Simulation summary

CuCoGeSi [Pmn2$_1$, #31], (010) slab, t$_{film}$ = 5.6 Å by WC => density of states within about 0.2 eV of the Fermi energy 0.706 states/eV per atom
SnFeRu$_2$ [Fm$\bar{3}$m, #225], (110) slab, t$_{film}$ = 8.7 Å by GGA-PBEsol => density of states within about 0.2 eV of the Fermi energy 1.034 states/eV per atom, spin polarization near the Fermi level 25.03 %, maximum local spin moment 2.887 Bohr magnetons
Ga2AsCl [Pmn21] by LDA (remark: doubtful) => density of states within about 0.2 eV of the Fermi energy 0.055 states/eV per atom
SnSb [P4/mmm, #123] by PW91 => density of states within about 0.2 eV of the Fermi energy 0.574 states/eV per atom